{"formula": "Ga1 Ni2 Y1", "case": "(112̄0) slab, about 12 Å thick (on the ordered crystal's own axes), with Sn for the outermost Ga", "xc": "vdW-DF-cx", "E_vac − EF [eV]": 4.42}
{"formula": "Cd3SeTe2", "sg": "P-4m2", "case": "S substituting for Te (site 2 of 3), 1 in 8", "xc": "PBEsol", "calculated largest Eg near the Fermi energy [eV]": 0.470, "calculated HOMO-LUMO gap [eV]": 0.470}
{"formula": "Ti2 W1(110) surface", "sg": "I4/mmm", "case": "9.0 Å film", "xc": "optB88-vdW", "E_vac − EF [eV]": 4.72}
{"formula": "D022 Pd₃In", "case": "Cu substituting for In (CuIn), 1 in 8", "xc": "PBEsol", "average DOS within approximately ±0.4 eV of the Fermi level [states/eV per atom]": 0.750}
{"formula": "MoCo4", "sg": "C2/m", "xc": "r2SCAN", "ρ [g/cm3]": 9.511, "nearest-neighbor distance averaged over all atoms [Å]": 2.469, "average bond length from Co to its 14 closest atoms [Å]": 2.684}
{"formula": "Be2 Hf1", "sg": "P6/mmm", "xc": "TM", "average DOS within approximately ±0.2 eV of the Fermi level [states/eV per atom]": 0.520, "mean Fermi velocity ⟨vF⟩ [10⁵ m/s]": 5.165}
{"formula": "Al4 Ga1 P2 Sb3(010) surface", "sg": "Cm", "case": "8.3 Å film", "xc": "HSE06", "calculated electronic band gap [eV]": 1.47}
{"formula": "BTO(001) surface", "sg": "C2/c", "case": "8.9 Å film", "lab value": "bulk BaTiO3 (P4mm): band gap = 3.15 eV", "xc": "HISS", "calculated electronic band gap [eV]": 5.86}
{"formula": "Ba1 Mn1 P2 S8(112̄0) surface", "sg": "P3̄", "case": "8.7 Å film", "xc": "r2SCAN", "remark": "doubtful", "net magnetization [μ_B/atom]": 0.31}
{"formula": "Fe1 Pt1 Sb2 Ti2", "sg": "I4̄2d", "xc": "r²SCAN+rVV10", "remark": "doubtful", "mh* (harmonic average over directions) [m_e]": 0.658}
{"formula": "Al3 Fe1 Sn2 Y3", "sg": "P6̄2m", "xc": "HSEsol", "calculated electronic band gap [eV]": 0.00}
{"formula": "Ag1 Br5 Cl1 Cs2 Cu1", "sg": "I4mm", "xc": "HSE06", "remark": "doubtful", "strong-absorption edge at α = 10 × 10⁴ cm⁻¹ [eV]": 0.489, "optical reflectivity at a wavelength of 589 nm [%]": 24.32, "refractive index at a wavelength of 589 nm": 1.029, "extinction coefficient k at 589 nm": 1.150, "refractive index at a wavelength of 193 nm": 2.019, "extinction coefficient k at 193 nm": 0.362}